DFT results

According to HSEsol, a neutral Hf-site vacancy in HfSi₆TaZr (P2, #3) (36 atoms per supercell) has a mean density of states in a window of roughly ±0.4 eV centred on E_F of 0.261 states/eV per atom.
According to GGA-PBEsol, CoFe₂Mn₂ (I4/mmm, #139) has a mean density of states in a window of roughly ±0.4 eV centred on E_F of 1.196 states/eV per atom, a near-E_F spin polarization of 17.87 % and a maximum site-projected spin moment of 2.546 Bohr magnetons.
According to GGA-PBEsol, a neutral Au-site vacancy (next to 8 Ag and 4 Au) in Ag₄Au₅In₂ (Pbam, #55) (44 atoms per supercell) has a mean density of states in a window of roughly ±0.4 eV centred on E_F of 0.294 states/eV per atom.
At the GGA-PBEsol level, Ga substituting for Ge (8-fold site) in PdNiGe2 (P21/m) (12.5% Ga) shows a mean density of states in a window of roughly ±0.4 eV centred on E_F of 0.310 states/eV per atom.